Calculated properties

At the mBEEF level, TiWRu2Si4 [P2/m, #10] shows a density of states within about 0.2 eV of the Fermi level of 0.503 states/eV per atom. According to hybrid DFT (HSE06), CrSeS [P3m1] has a density of states within about 0.2 eV of the Fermi level of 0.331 states/eV per atom, a spin polarisation near the Fermi level of 41.87 % and a largest spin moment on one atom of 2.956 μB. At the DFT (r2SCAN) level, Fe2Co [P-3m1, #164] shows a density of states within about 0.2 eV of the Fermi level of 0.366 states/eV per atom, a mean Fermi velocity of 6.404 10⁵ m/s, a spin polarisation near the Fermi level of -30.94 %, a largest spin moment on one atom of 2.850 μB and an orbital moment of the most magnetic element of 0.054 μB. According to DFT-PBEsol, Cu3SbS4 [P-43m] has a density of states within about 0.2 eV of the Fermi level of 0.276 states/eV per atom. At the DFT (LDA) level, Zr2Cu3AgSn4 [C222, #21] shows a density of states within about 0.2 eV of the Fermi level of 0.454 states/eV per atom. According to DFT-PBEsol, La2MnCuSi4 [Amm2, #38] has a density of states within about 0.2 eV of the Fermi level of 0.651 states/eV per atom, a spin polarisation near the Fermi level of -39.27 % and a largest spin moment on one atom of 2.053 μB. At the DFT (LDA) level, Hf4Si2CO [P-3m1, #164] shows a density of states within about 0.2 eV of the Fermi level of 0.344 states/eV per atom. At the TM level, Ti3S3SeTe2 [Cm, #8] (keeping the Mo3S3SeTe2 lattice) shows a density of states within about 0.2 eV of the Fermi level of 0.509 states/eV per atom. According to DFT (LDA), HfWCSi [R3m, #160] (under an applied pressure of 5 GPa) (remark: doubtful: the average over energy may be far from the value at the Fermi level itself, and can even change the other way) has a density of states within about 0.2 eV of the Fermi level of 0.318 states/eV per atom. At the r2SCAN+rVV10 level, Mn6SiGeC2 [I-42m, #121] (+1% (001) biaxial strain) shows a density of states within about 0.2 eV of the Fermi level of 0.431 states/eV per atom, a spin polarisation near the Fermi level of -14.79 %, a largest spin moment on one atom of 3.120 μB, an energy relative to the unstrained cell of 3.088 meV/atom and a mean in-plane stress, positive in tension of 4.177 GPa. According to mBEEF, ZrTiTe4 [P2/m, #10] (+1.2% (100) biaxial strain) (remark: doubtful: the average over energy may be far from the value at the Fermi level itself, and can even change the other way) has a density of states within about 0.2 eV of the Fermi level of 0.303 states/eV per atom. According to DFT-PBEsol, TaNbCo3Al3 [P4mm] has a density of states within about 0.2 eV of the Fermi level of 0.881 states/eV per atom. At the LDA+SOC level, TiSe2 [P63mc] shows a density of states within about 0.2 eV of the Fermi level of 0.364 states/eV per atom. According to DFT (r2SCAN), K2FeRuO6 [R3m, #160] (ε_[0001] = -1.5%, uniaxial) has a density of states within about 0.2 eV of the Fermi level of 0.162 states/eV per atom, a spin polarisation near the Fermi level of 14.66 %, a largest spin moment on one atom of 1.709 μB, an energy relative to the unstrained cell of 0.932 meV/atom and a uniaxial stress, positive in tension of -1.119 GPa. According to DFT-PBEsol, Cr3Pt4 [I4/mmm, #139] has a density of states within about 0.2 eV of the Fermi level of 1.037 states/eV per atom. According to r2SCAN+rVV10, an ultrathin sheet of TaMoS2Se2 (+4% uniaxial strain along the shortest lattice vector, other dimensions fixed) has a density of states within about 0.2 eV of the Fermi level of 0.409 states/eV per atom. According to WC, TiRhPdGa [F-43m, #216] has a density of states within about 0.2 eV of the Fermi level of 0.871 states/eV per atom and a mean Fermi velocity of 2.694 10⁵ m/s. According to DFT (LDA), ZrIrCo4 [F-43m] has a density of states within about 0.2 eV of the Fermi level of 1.429 states/eV per atom, a spin polarisation near the Fermi level of -53.04 %, a largest spin moment on one atom of 1.326 μB, a magnetocrystalline anisotropy (positive for an easy axis) of 0.000 meV/atom, a magnetocrystalline anisotropy per volume (positive for an easy axis) of 0.000 MJ/m³ and an orbital moment of the most magnetic element of 0.061 μB. According to MS2, Nb7Pb [I4/mmm, #139] has a density of states within about 0.2 eV of the Fermi level of 1.201 states/eV per atom. At the DFT (LDA) level, Ta7V [Pmmm, #47] (+1.6% (100) biaxial strain) shows a density of states within about 0.2 eV of the Fermi level of 1.438 states/eV per atom. At the AM05 level, Mg2HfBiO6 [R3] (remark: doubtful: the average over energy may be far from the value at the Fermi level itself, and can even change the other way) shows a density of states within about 0.2 eV of the Fermi level of 0.480 states/eV per atom. According to DFT-PBEsol, ScHfTi2N4 [P2/m] has a density of states within about 0.2 eV of the Fermi level of 0.362 states/eV per atom. At the DFT (r2SCAN) level, CaCu3PdZn2 [Fmm2, #42] (-1.6% (001) biaxial strain) (remark: doubtful) shows a density of states within about 0.2 eV of the Fermi level of 0.319 states/eV per atom. At the N12 level, SmFeGe [P4/nmm, #129] shows a density of states within about 0.2 eV of the Fermi level of 2.806 states/eV per atom, a spin polarisation near the Fermi level of 77.13 % and a largest spin moment on one atom of 5.553 μB. At the DFT (r2SCAN) level, Sr2IrBiO6 [P-1, #2] (remark: not the ground state; doubtful) shows a density of states within about 0.2 eV of the Fermi level of 0.315 states/eV per atom, a spin polarisation near the Fermi level of -97.49 % and a largest spin moment on one atom of 0.976 μB. According to optB88-vdW, WIrNi4 [F-43m, #216] (-1% (001) biaxial strain) has a density of states within about 0.2 eV of the Fermi level of 1.039 states/eV per atom. At the LAK level, h-zirconium ruthenium phosphide [P-62m, #189] (-0.5% (11-20) biaxial strain) (remark: doubtful: the average over energy may be far from the value at the Fermi level itself, and can even change the other way) shows a density of states within about 0.2 eV of the Fermi level of 0.591 states/eV per atom. At the OFR2 level, ScPt5Sb [P4/mmm, #123] (uniaxially strained by +3.6% along [100], zero transverse strain) shows a density of states within about 0.2 eV of the Fermi level of 0.178 states/eV per atom, an energy relative to the unstrained cell of 17.59 meV/atom and a uniaxial stress, positive in tension of 8.873 GPa. According to vdW-DF-cx, WPt2S4Se2 [P3m1, #156] has a density of states within about 0.2 eV of the Fermi level of 0.125 states/eV per atom. At the DFT-PBEsol level, CoNi5 [P2/m, #10] (+0.5% (100) biaxial strain) shows a density of states within about 0.2 eV of the Fermi level of 1.384 states/eV per atom, a spin polarisation near the Fermi level of -76.36 %, a largest spin moment on one atom of 1.696 μB, an energy relative to the unstrained cell of 0.641 meV/atom and a mean in-plane stress, positive in tension of 2.121 GPa. According to DFT-PBEsol, Sc4SnSe3 [Cmmm, #65] (keeping the Sc4GeSe3 lattice) has a density of states within about 0.2 eV of the Fermi level of 0.436 states/eV per atom, a shear modulus (Hill average) of 50.66 GPa, a Young's modulus (Hill average) of 130.1 GPa, a Poisson's ratio (Hill average) of 0.284, a longitudinal speed of sound in a polycrystal of 5.477 km/s and a transverse speed of sound in a polycrystal of 3.009 km/s. At the DFT-PBEsol level, FeCo3Au3 [Cm] shows a density of states within about 0.2 eV of the Fermi level of 0.834 states/eV per atom, a spin polarisation near the Fermi level of -60.69 % and a largest spin moment on one atom of 2.736 μB.